| formula | space group | case | method | MFA Curie temperature from disordered spin configurations [K] |
|---|---|---|---|---|
| WFe2CoP2 | Pmn21 | transition: Curie | r2SCAN disordered spins | 455 |